DFT results

Formula  Space group  Functional  E$_{form}$ [eV atom⁻¹]
PbMg(TeO$_3$)$_2$  P-3m1, no. 164  r2SCAN  -1.37
In$_2$GeP$_2$  Imm2, no. 44  r2SCAN  -0.26
CsAgBrCl2  I4/mmm  r2SCAN+rVV10  -1.30
BeFeF$_4$  Cmcm, no. 63  r2SCAN+U  -3.00
FeThS$_3$  Cmcm, no. 63  r2SCAN+rVV10  -1.59
Cr$_3$O$_4$(OH)$_2$  Cm, no. 8  r2SCAN  -1.98
Tl3Co4F13  I4/mmm  r2SCAN  -2.09
Y$_4$AsP$_2$  R-3m, no. 166  r2SCAN+rVV10  -1.56
SrSiB$_2$N$_4$  P31c, no. 159  r2SCAN  -1.31
KIOF$_4$  P1, no. 1  r2SCAN  -1.87
ZrMnIr2  Fm-3m  PBEsol  -0.43
CoBe$_3$  I4/mmm, no. 139  r2SCAN  -0.22
Ca$_3$Zn$_5$Ge  Ima2, no. 46  PBEsol  -0.38
K$_3$NbSe$_4$  I-43m, no. 217  PBE  -1.11
Y2ScP3  P-3m1  PBE  -1.60
Al$_2$O$_2$ClF  P2$_1$/m, no. 11  r2SCAN+rVV10  -3.12